Computed values

NbPtSe3Te [P3m1] | HSE06+D3(BJ) | calculated energy band gap 0.00 eV
Pt2SnGeO2 [Pc, No. 7], 2 + 2 superlattice | DFT-r2SCAN | V/N 15.1 Å^3/atom
MoWAg2CuAl3 [P4mm, No. 99], 1 + 1 superlattice | PET-MAD-S 1.6 (machine-learned potential) | V/N 15.2 Å^3/atom
CoNiCu2 [Imm2, No. 44] | PET-OMat-S (machine-learned potential) | B_0 171 GPa
Ti2MgZnGa2 [P-6m2, No. 187], 1 + 1 superlattice | DFT-r2SCAN | V/N 16.0 Å^3/atom
MnVRh2 [P4/mmm, No. 123], 1 + 1 superlattice | MACE-MPA-0 (machine-learned potential) (remark: not the ground state) | B_0 160 GPa
NbTaCo3Ir [R3m, No. 160] | DFT-PBEsol | formation energy -0.29 eV/atom
3C-germanium carbide | DFT-PBEsol | V/N 11.9 Å^3/atom
ZnCd5SeSTe4 [P3m1, No. 156], 1 + 1 superlattice | PET-OMat-S+D3(BJ) (machine-learned potential) | modulus of rigidity (Hill average) 13.43 GPa | Young's modulus E in the Hill approximation 36.59 GPa | single-crystal elastic constant C11 62.28 GPa | single-crystal elastic constant C12 36.83 GPa | single-crystal elastic constant C13 30.47 GPa | single-crystal elastic constant C33 78.97 GPa
LaYRh2In4 [Amm2, No. 38], 1 + 1 superlattice | DFT-PBEsol | electronic density of states near the Fermi level (within about 0.4 eV) 0.517 states/eV per atom
ordered Al0.5In0.5Se [P4/mmm, No. 123], 1 + 1 superlattice | DFT-r2SCAN | B_0 62 GPa
Ba2CaIn2Sb4 [C2/m, No. 12] | DFT-r2SCAN | lattice parameter along the a axis 17.13 Å | lattice constant b 4.750 Å | c 8.083 Å | volumetric mass density 5.516 g/cm3 | avg. NN distance r_NN 3.061 Å | interaxial angle β in the conventional cell 109.2 °
PbGe5 [P2_1/m, No. 11] | PET-OMat-S (machine-learned potential) | formation energy 0.12 eV/atom
nickel monocarbide [Cmcm, No. 63] | DFT-PBEsol | formation energy 0.55 eV/atom
VFeNiPt [P4/mmm, No. 123], 1 + 1 superlattice | PET-OMat-S (machine-learned potential) | single-crystal elastic constant C44 138.9 GPa | Poisson's ratio (Voigt–Reuss–Hill average) 0.272 | aggregate compressional wave velocity V_P 5.562 km s⁻¹ | polycrystalline transverse sound velocity 3.113 km s⁻¹ | Debye temperature (elastic) 440.7 K
B2 VRu [Pm-3m, No. 221] | DFT-r2SCAN | formation energy -0.29 eV/atom
Ca2MgBeSb2H2 [P3m1, No. 156], 1 + 1 superlattice | DFT-r2SCAN | calculated energy band gap 1.34 eV
ZrHfO4 [I41/a] | DD-RSH-CAM (remark: doubtful: a label or description may not fit the structure that was computed) | calculated energy band gap 6.91 eV
Ti2Si [I4/mcm] | HSE03 | calculated energy band gap 0.00 eV
CoPdSi2 [P2_1, No. 4] | PET-OMat-S (machine-learned potential) | modulus of rigidity (Hill average) 53.27 GPa | Young's modulus E in the Hill approximation 145.7 GPa | highest phonon frequency at q = 0 for the cell used in the calculation 353.6 1/cm | Poisson's ratio (Voigt–Reuss–Hill average) 0.367 | aggregate compressional wave velocity V_P 5.891 km s⁻¹ | polycrystalline transverse sound velocity 2.700 km s⁻¹
cadmium bromide, ultrathin sheet, two layers, turned 180°, Br over Cd | DFT (LDA) | bilayer binding energy 0.120 J/m²
Zr6Al2BC [Fm-3m, No. 225], 1 + 1 superlattice | DFT-r2SCAN (remark: doubtful: the average over energy may be far from the value at the Fermi level itself, and can even change the other way) | electronic density of states near the Fermi level (within about 0.4 eV) 0.453 states/eV per atom
SrCaAu2Bi2 [P3m1, No. 156], 1 + 1 superlattice | WC (remark: doubtful: it includes the strain energy of another functional's geometry) | formation energy -0.71 eV/atom
L12 titanium trialuminide | PET-OMat-S (machine-learned potential) | formation energy -0.38 eV/atom; vs lab value: TiAl3 (I4/mmm): formation enthalpy = -145.2 kJ/mol, or -0.37622 eV/atom (from fcc Al and alpha-Ti)
YAgO2 [P6_3/mmc, No. 194] | MACE-MPA-0 (machine-learned potential) | formation energy -2.40 eV/atom
HfZrTi2Ge2 [P21/m], 2 + 2 superlattice | DFT-PBEsol | V/N 17.4 Å^3/atom
CoIr2Si2 [P-3m1] | MACE-MPA-0 (machine-learned potential) | modulus of rigidity (Hill average) 90.03 GPa | Young's modulus E in the Hill approximation 236.3 GPa | single-crystal elastic constant C11 324.0 GPa | single-crystal elastic constant C12 156.5 GPa | single-crystal elastic constant C13 138.9 GPa | single-crystal elastic constant C33 377.8 GPa
CsGdSeS [P2/c], 2 + 2 superlattice | DFT-r2SCAN | net magnetization 1.75 Bohr magnetons per atom
AlSe [Fm-3m] | DFT-PBEsol | V/N 19.7 Å^3/atom
CdPbZr6 [P4/mmm, No. 123], 1 + 1 superlattice | DFT-r2SCAN | V/N 22.7 Å^3/atom
Ba4GeP [P4/mmm] | SG4 (remark: doubtful: it includes the strain energy of another functional's geometry) | formation energy -0.65 eV/atom
TaW [Pm-3m] | RPA@r²SCAN | formation energy -0.09 eV/atom